At the GGA-PBE level, InAlP$_2$ in P3m1 (+1% biaxial strain in the (0001) plane) (remark: doubtful) shows an ε$_s$ of 12.1. At the GGA-PBEsol level, GeSi$_3$C$_4$ in R3m (at 15 GPa) (remark: doubtful: the k-mesh, or the interpolation on it, may be too coarse) shows a density of states N(E) averaged over approximately E$_F$ ± 0.2 eV of 0.103 states/eV per atom.